Compound; Symmetry; Method; Result
tetragonal Au3Pb; I4/mmm; r²SCAN, with independent particles; "extinction coefficient k of the film at 193 nm 1.80; film refractive index at 193 nm 1.14"
fcc calcium; Fm-3m; r²SCAN, with independent particles; "extinction coefficient k of the film at 193 nm 1.25; film refractive index at 193 nm 0.45; thickness for OD 3 at 193 nm 95 nm"
hexagonal ScPtIn; P-62m; r²SCAN, with independent particles; "extinction coefficient k of the film at 193 nm 2.03; film refractive index at 193 nm 1.30"
tetragonal Mn2Pd5Cu; I4/mmm; r²SCAN, with independent particles; "extinction coefficient k of the film at 193 nm 1.66; film refractive index at 193 nm 1.02; thickness for OD 3 at 193 nm 68 nm"
tetragonal CaAlGeH; P4/nmm; r²SCAN with the gap of HSE06, with independent particles; "extinction coefficient k of the film at 193 nm 2.11; film refractive index at 193 nm 0.85"
Sc2(SO4)3; R-3c; r²SCAN with the gap of HSE06, with independent particles; "extinction coefficient k of the film at 193 nm 0.00; film refractive index at 193 nm 1.99"
orthorhombic Ba2Cu3Ge5; Ibam; r²SCAN, with independent particles; "extinction coefficient k of the film at 193 nm 2.10; film refractive index at 193 nm 1.23; thickness for OD 3 at 193 nm 53 nm"
tetragonal FeCo3Al2; P4/mmm; r²SCAN+rVV10, with independent particles; "extinction coefficient k of the film at 193 nm 1.94; film refractive index at 193 nm 2.11"
monoclinic Dy2GaSn; P2_1/m; r²SCAN+rVV10, with independent particles; "extinction coefficient k of the film at 193 nm 2.38; film refractive index at 193 nm 1.40"
FeB-type HfSi; Pnma; r²SCAN, with independent particles; "extinction coefficient k of the film at 193 nm 2.53; film refractive index at 193 nm 2.05; thickness for OD 3 at 193 nm 41 nm"
rhombohedral Sm6OsO12; R-3; r²SCAN with the gap of HSE06, with independent particles; "extinction coefficient k of the film at 193 nm 0.18; film refractive index at 193 nm 2.33"
BaPd2Al5; Immm; r²SCAN, with independent particles; "extinction coefficient k of the film at 193 nm 1.64; film refractive index at 193 nm 1.04; thickness for OD 3 at 193 nm 69 nm"